Calculated properties

Cr5O12 (space group P213); r²SCAN+U; net magnetic moment: 0.00 μB/atom